When Sb at the Cd position (Sb_Cd) in cubic CdMg3Te4 (No. 215) (an ordered alloy) is calculated with DD-RSH-CAM, the d_min(Sb–Te), q = +3 is 2.77 Å, the Sb dopant offset from the lattice site at q = +3 is 0.01 Å, the d_min(Sb–Te), q = +2 is 2.87 Å, the Sb dopant offset from the lattice site at q = +2 is 0.00 Å, the d_min(Sb–Te), q = +1 is 2.96 Å and the Sb dopant offset from the lattice site at q = +1 is 0.00 Å.